Q: What does PBE with spin-orbit coupling, by independent particles and with the shift to HSE06's gap, at 193 nm give for KSiBO4 (P31c) (gap: HSE06, wavelength: 193, thickness: 500)?
A: The refractive index at 193 nm including spin-orbit coupling (for photon energies below the direct gap) is 1.73 and the refractive-index anisotropy Δn at 193 nm (when below the direct energy gap, including spin-orbit effects) is 0.001.